Formula; Symmetry; Case; Functional; Remark; Formation energy [eV/atom]
ZnGeN2; R-3m; -; vdW-DF-C09; doubtful: it includes the strain energy of another functional's geometry; -0.21
VFe2Ga; Fm-3m; -; LDA; -; -0.41
TaNbC2; P-4m2; -; r2SCAN; -; -0.20
La3ScP4; Pm-3m; -; PBEsol; -; -1.43
TiNb2C3; P-3m1; -; LDA; doubtful: it includes the strain energy of another functional's geometry; -0.78
VRuN; P4/nmm; -; PET-OMAD-S (machine-learned potential); -; -0.72
TaMoCN; P3m1; -; PBEsol; -; -0.54
Ga2AlNAs2; I-4m2; -; PBE; -; -0.17
TiTaRu2; P4/mmm; -; PBEsol; -; -0.53
xenotime-type LuAsO4; -; -; LDA; -; -2.63
TaVN2; P-6m2; -; r2SCAN; -; -1.20
CoRuAl2; P4/mmm; 1 + 1 superlattice; PET-OMat-S (machine-learned potential); -; -0.61
TaIrNiAl; P4mm; -; r2SCAN; -; -0.65
Pd2AuSbSn; P3m1; -; PET-MAD-S 1.6 (machine-learned potential); -; -0.31
Hf2TiC2N; P-3m1; -; PBE; -; -1.22
SrPd2P2; I4/mmm; -; PET-OMAD-S (machine-learned potential); -; -0.90
AlNbC2; P-6m2; -; PBEsol; -; 0.10
ZrSc3Ru4; Im-3m; -; PET-OMAD-S (machine-learned potential); -; -0.58
HfP2; P6/mmm; -; PBEsol; -; -0.31
PdAuSnSb; P3m1; -; r2SCAN; -; -0.28
Pb2ZnSe2Te; I4/mmm; -; r2SCAN; -; -0.49
CdPb2S2Se; I4/mmm; -; PBE; -; -0.51
Al2Ir; P4/mmm; -; MACE-MPA-0 (machine-learned potential); -; -0.68
B2NP; P3m1; -; LDA; -; -0.42